Simulation summary

When Ba2AlAsO6 (Fm-3m) is calculated with GGA-PBEsol (remark: doubtful), the mh* (harmonic average over directions) is 0.992 mₑ.

When Zn2CdHgSe4 (I-42m) is calculated with LAK, the mh* (harmonic average over directions) is 0.248 mₑ.

When Na2HOBr (P2_1/m) is calculated with r²SCAN+D4 (remark: doubtful), the mh* (harmonic average over directions) is 0.982 mₑ.

We ran r²SCAN on In2Al2GaP4As (Imm2) and found that its mh* (harmonic average over directions) is 0.344 mₑ, its highest Gamma-point phonon wavenumber of the calculated cell is 436.2 cm^-1 and its alloy formation enthalpy from the Imm2 parent compounds In2Al3P4As and In2Ga3P4As is -2.901 meV/atom.

We ran DFT-LDA on NbIrSn (F-43m) (remark: doubtful) and found that its mh* (harmonic average over directions) is 0.366 mₑ.

When CaMg2P2 (P-3m1) is calculated with DFT-LDA, the mh* (harmonic average over directions) is 0.334 mₑ.

When CoNi3F4Br4 (Cm) is calculated with rVV10 (remark: not the ground state; doubtful), the mh* (harmonic average over directions) is 1.107 mₑ.

When Li2SrO2 (P-3m1) is calculated with mBEEF, the mh* (harmonic average over directions) is 1.168 mₑ.

We ran BEEF-vdW on AuSbS2 (Pm) (remark: doubtful) and found that its mh* (harmonic average over directions) is 1.368 mₑ.

When InAl2P2As (Imm2) is calculated with r²SCAN (remark: doubtful), the mh* (harmonic average over directions) is 0.535 mₑ.

We ran LAK on Sb2S2Te (R3m) (remark: doubtful) and found that its mh* (harmonic average over directions) is 1.041 mₑ.

When LaLuCu2O2S2 (P4mm) is calculated with GGA-PBEsol, the mh* (harmonic average over directions) is 0.733 mₑ, the isotropic shear modulus μ (Hill approximation) is 31.38 GPa, the E_VRH is 85.11 GPa, the c11 is 197.6 GPa and the c12 is 55.49 GPa.

When MgZn3Se3Te (Pmm2) is calculated with GGA-PBEsol, the mh* (harmonic average over directions) is 0.271 mₑ, the isotropic shear modulus μ (Hill approximation) is 22.91 GPa, the E_VRH is 60.47 GPa, the Poisson's ratio (Voigt–Reuss–Hill average) is 0.320 and the longitudinal acoustic velocity (polycrystalline average) is 4.191 km s⁻¹.

We ran r²SCAN on KCdSbBr3Cl3 (P1) (remark: doubtful) and found that its mh* (harmonic average over directions) is 2.352 mₑ.

When Cd2AlBiO6 (R3) is calculated with AM05, the mh* (harmonic average over directions) is 1.920 mₑ.

When Na2CaSnSTe3 (Cm) is calculated with HSE (remark: doubtful), the mh* (harmonic average over directions) is 0.986 mₑ.